First-principles data

gaseous xenon difluoride (XeF2), Xe atom (bonded to 2 F), single molecule in vacuum / r²SCAN ΔSCF on r²SCAN+rVV10 geometries (remark: its lab check passed, but lacked some of these elements) / core-level Xe 3d5/2 binding energy (from the vacuum level, calibrated to one measured line): 679.62 eV
AlMe2Cl adsorbed on Si(111), with one OH on each top Si atom, undissociated, 0.87 molecules/nm² / r²SCAN+rVV10 (remark: not checked against measurements; an idealized termination; counts from the monomer, though the vapour can be largely dimers) / adsorption energy (negative if bound): -1.57 eV
(2×1) Si0.5Ge0.5(100) with one hydrogen atom chemisorbed on each atom of the surface dimers, etch step (*Ge)(*Si)SiF2 + HF(g) → (*Ge)SiF3 + *SiH (HF breaking the Si-Si back bond; once the site has reacted with 1 HF), at the Si that starts bonded to F at 1.60, F at 1.61, Si at 2.35 and Ge at 2.39 Å, whose 2.35 Å bond breaks, 1.22 nm² cell / r²SCAN+rVV10 (remark: one random arrangement of the alloy) / length of the new Si-F bond in the product: 1.58 Å / length of the new Si-H bond in the product: 1.49 Å
removal of one oxygen atom from an isolated Ge(O)H molecule to leave GeH / r²SCAN-D4//ωB97X-D3(BJ) (remark: not checked against measurements) / bond dissociation energy at 0 K: 4.80 eV